Simulation summary

HSE03 predicts that MnCo4Ga3 (R-3m) has a total magnetic moment per atom of 1.32 μB per atom. LDA gives Co$_{3}$Pt$_{6}$Ni$_{2}$Pd (P$\bar{1}$) a total magnetic moment per atom of 0.75 μB per atom. AM05+SOC predicts that ZnVF$_{6}$ (R$\bar{3}$m) has a total magnetic moment per atom of 0.12 μB per atom. r²SCAN+rVV10 gives MnFeCo2Ni6 (Pm) a total magnetic moment per atom of 1.41 μB per atom. HSE06 gives Ta4CoCuAl4 (Amm2) a total magnetic moment per atom of 0.19 μB per atom. PBEsol gives rhombohedral LaFeO$_{3}$ (-1.2% biaxial strain in the (0001) plane) a total magnetic moment per atom of 0.56 μB per atom. In experiments on unstrained LaFeO3 (orthorhombic perovskite, Pnma), the saturation moment per atom is 0.0088 μB (single crystal, in a saturating field, weak ferromagnetic moment of canted antiferromagnet, bulk). r²SCAN+rVV10 predicts that MnFe2Co3 (P4/mmm) (+2.4% biaxial strain in the (110) plane) has a total magnetic moment per atom of 2.34 μB per atom. r²SCAN+rVV10 gives Fr$_{2}$MnI$_{2}$Cl$_{4}$ (I4/mmm) (+0.5% biaxial strain in the (001) plane) a total magnetic moment per atom of 0.33 μB per atom. LDA gives CuSnO$_{3}$ (Pnma) a total magnetic moment per atom of 0.20 μB per atom. PBEsol+U predicts that Sr$_{2}$K$_{2}$NiO$_{2}$Se$_{2}$ (I4/mmm) has a total magnetic moment per atom of 0.22 μB per atom. WC gives MgRuAl (Pmmm) a total magnetic moment per atom of 0.07 μB per atom. HSE12 gives Y$_{2}$ErAuZn$_{2}$ (P$\bar{3}$m1) a total magnetic moment per atom of 0.53 μB per atom. BEEF-vdW predicts that L12 CrPt$_{3}$ (+1.5% biaxial strain in the (001) plane) has a total magnetic moment per atom of 0.71 μB per atom. Measurements on unstrained CrPt3 (Cu3Au type, Pm-3m) find a saturation moment per atom of 0.545 μB (0 K, ordered state). PBEsol gives VSb4 (C2/c) a total magnetic moment per atom of 0.14 μB per atom. PBEsol predicts that La2CrMoO8 (C2) (+1% uniaxial strain along [001]) has a total magnetic moment per atom of 0.17 μB per atom. PBEsol gives Sc2Co3Pt (R-3m) a total magnetic moment per atom of 0.45 μB per atom. HLE17 predicts that K$_{2}$AuCoO$_{4}$ (Pm) has a total magnetic moment per atom of 0.00 μB per atom. r²SCAN predicts that Fe$_{2}$Co$_{3}$Pt (P4mm) has a total magnetic moment per atom of 2.02 μB per atom. r²SCAN-L gives full-Heusler VRu$_{2}$Si (at 2.5 GPa) (remark: not the ground state) a total magnetic moment per atom of 0.25 μB per atom. optB86b-vdW gives Ta$_{3}$Fe$_{3}$Ni$_{3}$AlGa$_{2}$ (Imm2) a total magnetic moment per atom of 0.34 μB per atom. HSE06 gives MnCoPtNi (Pmmm) (+1.5% biaxial strain in the (001) plane, other dimensions held) a total magnetic moment per atom of 1.89 μB per atom. LDA gives CaTiCu$_{2}$ (P4/mmm) a total magnetic moment per atom of 0.00 μB per atom. r²SCAN gives Cu$_{2}$GaFeTe$_{4}$ (I$\bar{4}$) a total magnetic moment per atom of 0.48 μB per atom. TASK predicts that Ti$_{2}$CoIn (F$\bar{4}$3m) (remark: doubtful) has a total magnetic moment per atom of 0.51 μB per atom. WC predicts that Fe$_{2}$CuAl$_{3}$ (P4/mmm) (+1.5% uniaxial strain along [110], other dimensions held) has a total magnetic moment per atom of 0.03 μB per atom. LDA gives WVTiC$_{3}$ (P$\bar{6}$) a total magnetic moment per atom of 0.00 μB per atom. WC predicts that YCo2Si2 (I4/mmm) (on the lattice of YAu2Si2) has a total magnetic moment per atom of 0.23 μB per atom. PBEsol gives Zr$_{2}$VSi$_{2}$Ge (Cmmm) a total magnetic moment per atom of 0.12 μB per atom. AM05 gives FeIr3 (P4/mmm) a total magnetic moment per atom of 0.00 μB per atom. WC gives FeSbS (Pmn2$_{1}$) a total magnetic moment per atom of 0.20 μB per atom. PBEsol+SOC gives Y2CrN (R-3m) (-1.5% biaxial strain in the (0001) plane) a total magnetic moment per atom of 0.93 μB per atom. r²SCAN+rVV10 predicts that Cs2FeGeTe4 (I-42m) has a total magnetic moment per atom of 0.50 μB per atom.